harmonic transition-state theory on r2SCAN+rVV10//rev-vdW-DF2 gives CHNH(ads) → HCN(ads) + H(ads) on Si-terminated tetragonal WSi$_{2}$(112) (remark: the same calculation in rev-vdW-DF2 missed its lab check on barriers) a base-10 logarithm of the forward reaction rate constant in s⁻¹ at 200 °C of 2.7, a base-10 logarithm of the forward reaction rate constant in s⁻¹ at 300 °C of 4.5 and a base-10 logarithm of the forward reaction rate constant in s⁻¹ at 400 °C of 5.8.
PBEsol predicts that Yb-doped monoclinic HfO$_{2}$ (P21/c) with Yb on 12.5% of cation sites and charge-compensating vacancies on 3.12% of O sites (unstressed, disorder represented by a single Hf$_{28}$Yb$_{4}$O$_{62}$ quasirandom cell) (remark: not checked against measurements) has a short lattice constant of the pseudocubic cell of 5.150 Å, a b$_{pc}$ (a$_{pc}$ ≤ b$_{pc}$ ≤ c$_{pc}$) of 5.183 Å and a longest pseudocubic lattice constant of 5.305 Å.
transition-state theory on r2SCAN+rVV10 gives the reaction SiHCl3(g) → SiHCl2* + Cl* (dissociative adsorption; the two halves go to the two atoms of one dimer) at whichever two nearby dimer atoms give the lowest path (bare Si and bare Si) on biaxially strained (−1.5%) clean Si(001)-(2×1) (2.29 nm² simulation cell) (remark: this method missed its lab check on barriers) a lg(r/s⁻¹) per free surface site, gas → TS, 1 Torr, 400 °C of 2.2, a lg(r/s⁻¹) per free surface site, gas → TS, 1 Torr, 600 °C of 2.0, a lg(r/s⁻¹) per free surface site, gas → TS, 1 Torr, 800 °C of 2.0, a lg(r/s⁻¹) per free surface site, gas → TS, 1 Torr, 1000 °C of 1.9, a common logarithm of the rate constant in s⁻¹ for the adsorbed reactant to cross the barrier at 400 °C of 10.6 and a common logarithm of the rate constant in s⁻¹ for the adsorbed reactant to cross the barrier at 600 °C of 10.8.
scalar-relativistic r2SCAN gives the Cs + Cs system (two neutral atoms in free space) (lowest electronic state identified) a relative energy E$_{rel}$ of the second-lowest vs. the lowest electronic configuration found at 3.75 Å of 0.50 eV and a relative energy E$_{rel}$ of the second-lowest vs. the lowest electronic configuration found at 4 Å of 0.48 eV.
optB88-vdW//rev-vdW-DF2 predicts that adsorbed MoCl$_{4}$ on Mo(111) (remark: the same calculation in rev-vdW-DF2 missed its lab check; some starts fell apart, so it may be short-lived) has an E$_{ads}$ (negative if bound) of -5.66 eV and a formation energy with Mo(s), HCl(g) and H$_{2}$(g) as reference states of -6.46 eV.
HSE06 predicts that H interstitial defect in a low-density amorphous InGaZnO$_{4}$ network (4.75 g cm⁻³) (sample-averaged, E$_{F}$ = CBM, ½H$_{2}$ reference) (remark: a learned potential made the glass; not checked against measurements) has a formation energy at the most stable site in charge state +1 of -0.99 eV and a most-stable-site formation energy (charge -1, only hydridic H counted at -1) of 0.12 eV.
transition-state theory on rev-vdW-DF2//r2SCAN+rVV10 predicts that the reaction N-MoCl4* + NH3 + NH3 → N-MoCl3(NH2)* + NH3·HCl (co-reactant's ligand exchange; following N-H* + MoCl5 → N-MoCl4* + HCl; the grafted Mo is bonded to one N of the surface; one surface proton has also moved) on β-Si$_{3}$N$_{4}$(0001) substrate with reactive-site densities of 6.0 NH$_{2}$/nm² and 6.0 NH/nm² (1.50 nm² simulation cell) (remark: r2SCAN+rVV10 missed its lab check on barriers; the products lie above the transition state; the saddle may be that of another motion) has a common logarithm of the rate constant in s⁻¹ for the adsorbed reactant to cross the barrier at 100 °C of -1.0, a common logarithm of the rate constant in s⁻¹ for the adsorbed reactant to cross the barrier at 200 °C of 1.7, a common logarithm of the rate constant in s⁻¹ for the adsorbed reactant to cross the barrier at 300 °C of 3.4 and a common logarithm of the rate constant in s⁻¹ for the adsorbed reactant to cross the barrier at 400 °C of 4.6.
HSE06 + transition-state theory with a kT/h prefactor gives the oxygen vacancy near the interface between a HfO$_{2}$/SiO$_{2}$ stack and Si$_{0.75}$Ge$_{0.25}$(001) strained to the silicon lattice (0.7 Å into the amorphous SiO2 from interface 1, the upper (001) face of Si0.75Ge0.25 against SiO2, total charge +1, reaction: among the atoms of Si-H-Si, a step that breaks Si-H and forms Si-Si and O-H) (remark: one path at one site in one model; a more direct path may be much lower; not checked against measurements) a log10 of the zero-point-energy-corrected forward reaction frequency in Hz (s⁻¹) at 125 °C of -15.5 and a log10 of the zero-point-energy-corrected forward reaction frequency in Hz (s⁻¹) at 400 °C of -3.7.
r2SCAN on r2SCAN+rVV10 geometries predicts that an N atom (bonded to N, and to Ru of the surface) of intact adsorbed N2 on O(2×2)/Ru(0001) surface with hcp-site O at 1/4 ML coverage (adsorbed at an areal density of 0.99/nm²) has a Bader charge on N in the ground state of -0.49 e, a q$_{Bader}$(N) with the core hole (hole charge included) of -0.78 e and a ΔN$_{Bader}$ of the adsorbate (core-hole state minus ground state, overestimates charge transfer) of 0.92.
r2SCAN gives an O interstitial defect (O$_{i}$) in copper dialuminide (CuAl$_{2}$) in #140 (theta phase, supercell of 96 atoms when defect-free) an O Bader charge of -1.82 e, a d$_{min}$(O-Al) of 1.92 Å, a number of atoms in the first coordination shell around O of 4, a relaxation volume of 5.4 Å3, a minimum principal value of the elastic dipole tensor P$_{ij}$ of 0.9 eV and an intermediate eigenvalue of the elastic dipole tensor of 5.5 eV.
RPBE gives a single Ir adatom on Cu(110) under 1.5% of biaxial tension (remark: not checked against measurements; the adatom is metastable, as it's lower once it enters or rearranges the surface) an E$_{d}$ (hopping, easiest direction) of 0.481 eV, a hopping diffusion barrier along the second easiest direction of 1.978 eV and an activation barrier for atomic exchange between the adatom and the surface layer of 0.281 eV.
HSE06 ΔSCF on r2SCAN geometries gives a pair made of antisite As on the Ga sublattice and N substituting for As (As$_{Ga}$–N$_{As}$) in zinc blende gallium monoarsenide (charge 0, atom: Ga with 1 N at 1.93 Å and 3 As at 2.46 to 2.53 Å, 1.9 Å from the defect) (remark: such values missed their lab check, which had only other elements; one k-point can split like atoms by about 0.3 eV) a Ga 2p core-level shift (CLS) referenced to the ideal bulk crystal of -0.11 eV.
transition-state theory on r2SCAN+rVV10 gives the reaction O-H* + AlMe2(OiPr) → O-AlMe(OiPr)* + CH4 (AlMe2(OiPr) = isopropoxodimethylaluminium) at a full inhibitor layer of acetic acid (bound by AcOH + OH* → C2H3O2* + H2O; 5.4 per nm²), less one molecule per cell, on amorphous Al$_{2}$O$_{3}$ with 7.2 OH per 100 Å² of surface (1.11 nm² supercell, gas pressure 10 Pa) (remark: not checked against measurements; one patch of a glass that a learned potential made; the reference layer relaxed to a lower form; the slab has a lower form; with estimated vibrations) a log10 of the net turnover frequency in s⁻¹ at 150 °C, neglecting competing reactions of -5.3, a log10 of the net turnover frequency in s⁻¹ at 250 °C, neglecting competing reactions of -3.0 and a log10 of the net turnover frequency in s⁻¹ at 350 °C, neglecting competing reactions of -3.1.
RPBE gives the Ca-site vacancy at the Ca/Si-terminated (10-11) facet of CaSi$_{2}$ (R-3m) (bulk-terminated, minimum-surface-energy termination) (remark: not checked against measurements; uses lower magnetic states in which it wasn't relaxed; this ideal face wouldn't be stable in equilibrium) an effective formation energy at 300 °C relative to the stoichiometric bulk crystal of 0.31 eV.
scalar-relativistic LDA predicts that an isolated K⁰–Se⁰ atom pair (lowest-energy state found, classical scattering from the repulsive branch, as a function of c.m. collision energy) (remark: not checked against measurements) has a diffusion cross section at 100 eV of 3.95 Å², a diffusion cross section at 300 eV of 2.33 Å², a diffusion cross section at 1000 eV of 1.13 Å² and a diffusion cross section at 3000 eV of 0.553 Å².
r2SCAN+rVV10 gives a substrate-free Hf$_{0.5}$Zr$_{0.5}$O$_{2}$ film 5 cation layers thick, cut parallel to the (101) plane of the tetragonal P42/nmc crystal (indexing cell: 3.6 × 3.6 × 5.2 Å, cation order: alternating Hf/Zr planes, adsorbates: none) (remark: not checked against measurements; the k-mesh can miss a band edge) an average bulk-based EA of the two surfaces of 2.82 eV.
r2SCAN+rVV10 predicts that the reaction O-H* + GaMe3 → O-GaMe2* + CH4 (first ligand exchange) on Ge(100)-(2×1) with one OH and one H per dimer, all OH on the same side of the dimer row (1.28 nm² simulation cell) has a zero-point energy correction to the activation energy from the adsorbed state of -0.10 eV, a zero-point energy correction to the transition-state energy relative to the separated reactants of -0.05 eV, a ZPE contribution to the adsorption energy of the precursor state before reaction of 0.05 eV and a change in zero-point energy from the separated reactants to the separated products of 0.03 eV.
rev-vdW-DF2 predicts that the reaction SiI* → I* + Si* on Mo/Si-terminated tetragonal MoSi2(110) (remark: not checked against measurements) has a reaction energy with each species adsorbed separately of -0.36 eV.
RPBE//rev-vdW-DF2 gives the HCl(a) → Cl(a) + H(a) dissociation step on the Al-terminated Al$_{3}$Ta(110) facet an activation barrier relative to the adsorbed reactant of 0.25 eV and a transition-state energy relative to the gas-phase reactant of 0.20 eV.
transition-state theory on r2SCAN+rVV10 gives one Ar atom in fluorosilicate glass (SiOF) with 7% F (modelled as Si36F8O68) (remark: not checked against measurements; the glass is a bond-switching model; may hold only below about 10^5 Pa; uncertain by an order of magnitude or more; a real film may be far more permeable) a dilute-gas permeability at 25 °C (log10 of the value in mol/(m s Pa), median of 5 cells) of -25.2.
harmonic transition-state theory on r2SCAN+rVV10//rev-vdW-DF2 predicts that Al(CH$_{3}$CH(CH$_{2}$)CH$_{3}$)Cl$_{2}$* decomposition to Al(CH$_{3}$CH(CH$_{2}$)CH$_{3}$)Cl* + Cl* over the Al/Ni-terminated (110) surface of NiAl (remark: the same calculation in rev-vdW-DF2 missed its lab check on barriers) has a base-10 logarithm of the forward reaction rate constant in s⁻¹ at 200 °C of 8.6, a base-10 logarithm of the forward reaction rate constant in s⁻¹ at 300 °C of 9.4, a base-10 logarithm of the forward reaction rate constant in s⁻¹ at 400 °C of 9.9, a log10 of the reverse rate constant in s⁻¹ at 300 °C, per site at unit coverages of 11.0 and a log10 of the reaction probability per incident gas molecule at 300 °C of 0.0.
collision-limit rate theory on PW6B95-D3(BJ)//ωB97X-D3(BJ) gives the gas-phase protolysis Al(CH3)2Cl + CH3OH → Al(CH3O)(CH3)2 + HCl (remark: the same calculation in ωB97M-V missed its lab check on rates; no saddle was found, and the real rate may be far lower) a decadic logarithm of an upper limit on the reaction rate constant in cm³ per molecule per second at 100 °C in the high-pressure limit of -14.4, a decadic logarithm of an upper limit on the reaction rate constant in cm³ per molecule per second at 200 °C in the high-pressure limit of -13.5, a decadic logarithm of an upper limit on the reaction rate constant in cm³ per molecule per second at 300 °C in the high-pressure limit of -12.9 and a decadic logarithm of an upper limit on the reaction rate constant in cm³ per molecule per second at 400 °C in the high-pressure limit of -12.4.
rev-vdW-DF2 predicts that the reaction CH3NCCH* → CH3N* + CHC* on Al-terminated RuAl(100) (remark: not checked against measurements) has a reaction energy with each species adsorbed separately of 0.67 eV.
TASK predicts that H_i close to the Si(001)–Si$_{3}$N$_{4}$ boundary (site in a-Si$_{3}$N$_{4}$ at 4.3 Å from interface no. 2, bound to 1 N in the +1 state and to 1 Si in the -1 state) (remark: one site in one model; the same calculation in HSE06 missed its lab check) has a thermodynamic charge-state transition energy (+1/-1) from the top of the silicon valence band of 0.70 eV.
ωB97M-V//ωB97X-D3(BJ) gives the dissociation of RhI⁻ into Rh and I⁻ in the gas phase (remark: not checked against measurements; a ground state's spin is unsure; an atom's spin-orbit lowering may be too small) a D(0 K) of 1.48 eV.
HSE06 on r2SCAN geometries gives an O atom (bonded to 2 In and 1 Zn at 1.89 to 2.10 Å) in amorphous In-Ga-Zn oxide (In:Ga:Zn = 4:2:3) (defect-free, quenched sample 1) (remark: such values missed their lab check; a learned potential made the glass) a ¹⁷O quadrupole coupling C_Q (eQV_zz/h) of 6.34 MHz.
r2SCAN predicts that In substituting for Ge (In$_{Ge}$) in GeSi$_{3}$ in #115 (alloy with an ordered atomic arrangement) has an unpaired electron number in the q = 0 state of 1, an unpaired electron number in the q = -1 state of 0.0 and an In local moment for q = 0 (PAW sphere) of 0.06 Bohr magnetons.
transition-state theory on HSE06-D3(BJ)//r2SCAN+rVV10 gives the reaction O-HfCl3* + Me2NNH2 → O-HfCl2(NHNMe2)* + HCl (co-reactant's ligand exchange; following O-H* + HfCl4 → O-HfCl3* + HCl; the grafted Hf is bonded to one O and one OH of the surface) on SiO$_{2}$(101) surface (α-cristobalite) bearing 4.9 OH/nm² as single silanols (1.63 nm² simulation cell) (remark: r2SCAN+rVV10 missed its lab check on barriers; a barrierless path may exist; a lower path may exist; the products lie above the transition state; the saddle may be that of another motion) a lg(r/s⁻¹) per free surface site, gas → TS, 1 Torr, 200 °C of 3.0, a lg(r/s⁻¹) per free surface site, gas → TS, 1 Torr, 300 °C of 2.7, a lg(r/s⁻¹) per free surface site, gas → TS, 1 Torr, 400 °C of 2.5, a common logarithm of the rate constant in s⁻¹ for the adsorbed reactant to cross the barrier at 100 °C of 2.0, a common logarithm of the rate constant in s⁻¹ for the adsorbed reactant to cross the barrier at 200 °C of 4.6 and a common logarithm of the rate constant in s⁻¹ for the adsorbed reactant to cross the barrier at 300 °C of 6.3.
HSE06 + Boltzmann transport with a constant mean free path predicts that YNiSi in #62 (r²SCAN meta-GGA geometry, axes labelled c, a, b from longest to shortest) (remark: the same calculation in r2SCAN missed its lab check; so anisotropic that a polycrystal's value can lie far from the mean) has a low-field ordinary Hall constant at 295 K for a field applied along the a direction (positive if hole-like) of 4.60 ×10⁻¹⁰ m³/C, an ordinary R$_{H}$ (B ∥ b, B → 0, 295 K) of -1.27 ×10⁻¹⁰ m³/C, a R$_{H}$ (ordinary, B → 0, B ∥ c, T = 295 K, negative if electron-like) of 3.12 ×10⁻¹⁰ m³/C and an ordinary R$_{H}$ at 295 K (low-field limit, directional average, negative if electron-like) of 2.15 ×10⁻¹⁰ m³/C.
LC-ωPBE-D3(BJ)/SMD//B3LYP-D4 gives the reaction of the HF$_{2}$⁻ anion with Ge(SiH$_{3}$)(OH)$_{2}$–SiH$_{3}$ (model compound for SiGe) that cleaves the Ge–Si linkage in water (microsolvated by 3 extra waters, 1 mol/L etchant, direct reaction without forming an adduct, not the most favorable path found) (remark: this method missed its lab check; ωB97M-V's barriers for Ge and SiGe are far above those from measured etch rates) a maximum Gibbs energy rise from the reactants or any minimum to a later transition state at 25 °C of 152.7 kJ mol⁻¹.
optB88-vdW//rev-vdW-DF2 gives adsorbed SiF$_{2}$CH$_{3}$ on Ir(111) (remark: the same calculation in rev-vdW-DF2 missed its lab check) a formation energy with CH$_{4}$(g), SiH$_{4}$(g), HF(g) and H$_{2}$(g) as reference species of -3.88 eV.
r2SCAN gives heavily Ga-doped ZnO (P6₃mc) at a doping level of 5.9×10²⁰ cm⁻³ (1.39% of Zn replaced) (neutral dopants in a periodic supercell, undoped r2SCAN lattice parameters, without SOC) (remark: not checked against measurements) a VBM energy of the doped crystal relative to the pristine VBM, after alignment at the host cores of -0.023 eV, a VBM spectral weight of 97 %, a Ga character of the VBM of 0.0 %, an E$_{C}$(doped) − E$_{C}$(undoped) with the host cores aligned of -0.050 eV, a CBM spectral weight of 99 % and a projection of the CBM state onto Ga of 1.2 %.